Calculated properties

NaMoO2 (space group P2/c); r2SCAN+U; n(Mo 4d) per atom summed over filled states: 4.1; occupied Mo 4d band center relative to the valence band maximum: -2.91 eV; n(O 2p) per atom summed over filled states: 5.1; occupied O 2p band center relative to the valence band maximum: -3.85 eV
cubic Ba8BiP4 (space group F-43m, #216); r2SCAN+rVV10; n(P 3p) per atom summed over filled states: 5.0; occupied P 3p band center relative to the valence band maximum: -1.26 eV
tetragonal CoPd3Pt4 (space group I4/mmm, #139); r2SCAN; n(Co 3d) per atom summed over filled states: 7.5; Co 3d-band center vs. E_F (occupied states): -2.82 eV; n(Pd 4d) per atom summed over filled states: 9.2; Pd 4d-band center vs. E_F (occupied states): -2.96 eV; n(Pt 5d) per atom summed over filled states: 9.0; Pt 5d-band center vs. E_F (occupied states): -3.24 eV
tetragonal CeGa6 (space group P4/nbm, #125); r2SCAN; n(Ga 4p) per atom summed over filled states: 2.0; Ga 4p-band center vs. E_F (occupied states): -3.63 eV
monoclinic LaCeCu2O2Te2 (space group Pm, #6); r2SCAN; n(La 5d) per atom summed over filled states: 1.3; occupied La 5d band center relative to the valence band maximum: -4.75 eV; n(La 4f) per atom summed over filled states: 0.2; occupied La 4f band center relative to the valence band maximum: -3.79 eV; n(Ce 5d) per atom summed over filled states: 1.3; occupied Ce 5d band center relative to the valence band maximum: -4.76 eV
tetragonal U2N2Te (space group I4/mmm, #139); r2SCAN; n(Te 5s) per atom summed over filled states: 1.6; Te 5s-band center vs. E_F (occupied states): -11.50 eV; n(Te 5p) per atom summed over filled states: 4.3; Te 5p-band center vs. E_F (occupied states): -3.04 eV
orthorhombic Np2OF8 (space group Immm, #71); r2SCAN+rVV10; n(Np 6d) per atom summed over filled states: 1.2; occupied Np 6d band center relative to the valence band maximum: -4.83 eV; n(Np 5f) per atom summed over filled states: 3.5; occupied Np 5f band center relative to the valence band maximum: -1.83 eV; n(O 2p) per atom summed over filled states: 4.4; occupied O 2p band center relative to the valence band maximum: -2.99 eV
tetragonal LaY2Sb2 (space group P4/mbm, #127); r2SCAN+rVV10; n(La 5d) per atom summed over filled states: 2.4; La 5d-band center vs. E_F (occupied states): -1.77 eV; n(La 4f) per atom summed over filled states: 0.1; La 4f-band center vs. E_F (occupied states): -1.63 eV; n(Y 4d) per atom summed over filled states: 2.0; Y 4d-band center vs. E_F (occupied states): -2.21 eV